DFT results

| formula | space group | system | method | remark | total magnetization of the cell [Bohr magnetons] | highest spin magnetic moment among all atomic sites [Bohr magnetons] |
|---|---|---|---|---|---|---|
| fergusonite NbLuO4 | - | Mn(Nb) defect, doped with 25% manganese | OFR2 | - | 2 | 1.594 |
| ilmenite SnCdO3 | R-3, rhombohedral | Ag(Sn) defect, doped with 25% silver | r2SCAN | - | 1 | 0.301 |
| davemaoite (CaSiO3) | Pm-3m, cubic | Y(Ca) defect, doped with 25% yttrium | HSE06 | doubtful | 0.250 | 0.147 |
| hexagonal WO3 | P6/mmm, hexagonal | Sc(W) defect, 1 out of 6 | TASK | - | 3 | 0.291 |